Simulation summary

formula & system & functional & remark & average length of the bonds undergoing the stretching vibration [Å] & Cartesian harmonic force constant k coupling the two atoms along their bond [eV/Å²] & H···Cl hydrogen bond distance [Å] \\
\hline
amorphous SiO2 with 4.1 OH/nm² & band of the O-H stretch of weakly hydrogen-bonded OH bonded to Si (one mode per cell) at the reacting site after the step O-H* + Si2Cl6 → O-Si(SiCl3)Cl2* + HCl (SiCl3 = trichlorosilyl), in-plane cell area of 1.5 nm² & r2SCAN+rVV10 & one small patch, and a learned potential made the glass; the product may have lower forms & 0.965 & 47.2 & 2.38 \\